{"compound": "rhombohedral RuCa3NaO6", "space_group": "R-3c", "system": "(10-10) surface", "method": "r²SCAN", "specific surface energy [J/m^2]": 1.30}
{"compound": "rhombohedral ZnCd4Se5", "space_group": "R3m", "method": "strained cells' levels (r²SCAN, without spin-orbit coupling)", "deformation potential constant for holes [eV]": 2.0}
{"compound": "orthorhombic Li5AsS4Br2", "space_group": "Amm2", "method": "DD-RSH-CAM with spin-orbit coupling", "computed band gap [eV]": 4.38}
{"compound": "perovskite CrCaO3", "method": "PBEsol", "net magnetization [μB per atom]": 0.00}
{"compound": "tetragonal ScYSb", "space_group": "P4/nmm", "method": "r²SCAN+rVV10", "compression modulus [GPa]": 76}
{"compound": "orthorhombic strontium scandate", "space_group": "Pnma", "method": "a fit to the RPA's screening (on r²SCAN's bands)", "range-separation parameter [Å⁻¹]": 1.45}
{"compound": "Bi2MgTe4", "space_group": "R-3m", "method": "r²SCAN", "modulus of rigidity [GPa]": 14, "tensile modulus [GPa]": 34}
{"compound": "orthorhombic yttrium tungstate", "space_group": "Pbcn", "method": "HSE06", "computed band gap [eV]": 6.22}
{"compound": "triclinic Nd(C4H10O4)Cl3·6H2O", "space_group": "P-1", "method": "HSE06", "remark": "4f levels left out", "computed band gap [eV]": 6.69}
{"compound": "tetragonal Sn2ZnCdCu4S8", "space_group": "P-42m", "system": "(110) surface", "method": "r²SCAN", "remark": "may be polar", "specific surface energy [J/m^2]": 0.50}
{"compound": "orthorhombic V3Mn2O8", "space_group": "Pca2_1", "method": "r²SCAN+U+rVV10", "net magnetization [μB per atom]": 1.00}
{"compound": "TlSe-type InGaTe2", "space_group": "I4/mcm", "method": "optB86b-vdW", "volume [Å3/atom]": 29.7}
{"compound": "layered lithium trititanate", "method": "r²SCAN", "volume [Å3/atom]": 10.9}
{"compound": "Ca3ZnO4", "space_group": "P63mc", "method": "r²SCAN", "κph,a (300 K, r2SCAN BTE) [W m-1 K-1]": 6.93, "phonon thermal conductivity along b at 300 K from r²SCAN Boltzmann transport calculations [W m-1 K-1]": 6.93, "r2SCAN BTE lattice thermal conductivity along c at 300 K [W m-1 K-1]": 16.23, "Λ at κ_cum/κL = 0.5 (r2SCAN phonon BTE, 300 K) [nm]": 64.7, "average lattice thermal conductivity κL at 300 K without isotope scattering (Boltzmann transport equation, r2SCAN) [W m-1 K-1]": 10.16, "four-phonon contribution to the total scattering rate of heat-carrying phonons at 300 K (r2SCAN) [%]": 5.99}
{"compound": "tetragonal Cd4TeSeS2", "space_group": "I-42m", "method": "a fit to the RPA's screening (on r²SCAN's bands)", "range-separation parameter [Å⁻¹]": 1.18}
{"compound": "hexagonal TaTl3O4", "space_group": "P6_3", "system": "(11-20) surface", "method": "r²SCAN", "specific surface energy [J/m^2]": 0.16}